•N=Si2 center near the Si₃N₄ interface with polar Al₀.₂₅Ga₀.₇₅N surfaces, 1.8 Å into the amorphous Si3N4 from interface 2, the N face, (000-1), of Al0.25Ga0.75N against Si3N4, total charge 0, reaction: N• + H2 → N-H + H | HSE06 (remark: one path at one site in one model; the dangling bond's spin starts on another atom; not checked against measurements) | reaction energy ΔE_r with non-interacting reactants and non-interacting products: -0.22 eV